Computed values

At the HSE06 on r²SCAN geometries level, a Ga atom (bonded to 5 O; 3.91 Å from the defect) at an O vacancy holding one H (charge +1; as H on metal; the missing O was bonded to 3 In and 1 Zn; nearest metals Zn at 1.8 Å, In at 2.2 Å, In at 2.3 Å, In at 2.5 Å and Zn at 3.0 Å) in amorphous InGaZnO4 (remark: such values missed their lab check; a learned potential made the glass) shows a ⁷¹Ga NMR quadrupolar coupling parameter C_Q of 11.2 MHz.